Simulation summary

When the aqueous conversion of [Ga(C5H8NO2)(H2O)4]²⁺ (octahedral, singlet, ligand bound by 1 amine N and 1 carboxyl O) to [Ga(C5H9NO2)(OH)(H2O)3]²⁺ (trigonal bipyramidal, singlet, ligand bound by 1 carboxyl O, protonated at amine N) (balanced by liquid water; ligand, in any protonation state: L-prolinate) is calculated with PBE0-D3(BJ)/SMD//B3LYP-D4 with no outer waters (remark: not checked against measurements), the standard Gibbs energy change at 25 °C is 10.4 kJ/mol.